Calculated properties

[r2SCAN+D4] rhombohedral In3AlP4 in No. 166 (remark: doubtful): density of states within about 0.2 eV of the Fermi energy = 0.441 states/eV per atom